Computed values

Q: What does ωB97M-V/SMD//B3LYP-D4 give for the intermediate in the aqueous oxidation of the Si-Si bond of Si(OH)3-Si(OH)3 (a cluster model of silicon) by H2O2 (3 further explicit waters, etchant at 1 mol/L, multistep oxidation; at this point: adduct)?
A: The Wiberg bond index (WBI) for the Si-Si bond to the departing group is 0.79, the partial charge on the central Si from IAO population analysis is 1.43 e and the IAO charge on the leaving Si is 1.41 e.